First-principles data

[DFT-PBEsol] LaNaOS [P4/nmm]: average volume per atom = 19.3 Å³/atom
[DFT-PBEsol] Ti3TaAl4 [#5]: average volume per atom = 16.0 Å³/atom
[DFT-PBEsol] Cd4Hg2Se2TeS3 [#5]: average volume per atom = 27.5 Å³/atom
[r²SCAN+rVV10] YCoGe [#129]: average volume per atom = 17.8 Å³/atom